DFT results

[transition-state theory on optB88-vdW//r²SCAN+rVV10] methylated amorphous SiO2 (a model of SiOCH), with 2.8 Si-CH3 and 1.4 OH per nm², carrying the product of O-H* + Ru(EtCp)(dmpd) → O-Ru(EtCp)* + Hdmpd, reaction Ru(EtCp)* + H2 → RuH(EtCp)* + H* (with that H on an atom that held the fragment), surface cell area 1.45 nm², p = 10 Pa (remark: not checked against measurements; one patch of a glass that a learned potential made; the precursor's own reaction is doubtful; the slab may have a lower form): Arrhenius activation energy Ea with the adsorbed state as initial state, T = 250 °C = 0.93 eV, log10 of the first-order rate constant for reaction of the adsorbed species, in s⁻¹, at 250 °C = 4.2, log10 of the site-normalised forward rate (s⁻¹) at 250 °C, reverse step neglected = -3.3
[transition-state theory on r²SCAN+rVV10] amorphous Si3N4, surface groups: 4.3 NH2/nm² + 4.3 NH/nm², reaction phenol → OPh* + H* (by O-H scission, opening one of the surface's Si-N bonds), surface cell area 1.16 nm², p = 10 Pa (remark: this method missed its lab check on sticking probabilities; its edge-sharing tetrahedra may be unusually reactive; one patch of a glass that a learned potential made; the slab has a lower form): Arrhenius activation energy Ea with the adsorbed state as initial state, T = 250 °C = 1.20 eV, log10 of the prefactor of the reaction from the adsorbed state in s⁻¹ at 250 °C = 12.7, log10 of the first-order rate constant for reaction of the adsorbed species, in s⁻¹, at 250 °C = 1.1, lg(k_rev/s⁻¹), T = 250 °C = -2.2, log10 of the site-normalised forward rate (s⁻¹) at 250 °C, reverse step neglected = -2.5